DFT results

When MnAsO4 [P21/c] is calculated with r2SCAN+U, the Mn root mean square displacement (1D RMSD) at 0 K is 0.042 Å, the As root mean square displacement (1D RMSD) at 0 K is 0.035 Å and the O root mean square displacement (1D RMSD) at 0 K is 0.058 Å.

We ran r²SCAN on CaCl2·6H2O [P321] (remark: signs depend on the cell's orientation) and found that its nonlinear optical coefficient d11 is 0.17 pm/V.